Computed values

| crystal | case | functional | remark | C_Q (e²qQ/h) of ¹⁷O [MHz] | quadrupolar asymmetry parameter η$_Q$ |
|---|---|---|---|---|---|
| amorphous InGaZnO4 | O atom (bonded to 2 In and 1 Ga; 3.03 Å from the defect) at an O vacancy (charge +2; the missing O was bonded to 2 In and 2 Ga; nearest metals Ga at 2.2 Å, In at 2.3 Å, Ga at 2.3 Å, In at 2.7 Å and Zn at 3.0 Å) | r²SCAN | such values missed their lab check; a learned potential made the glass; includes a lasting rearrangement of the glass | 4.46 | 0.17 |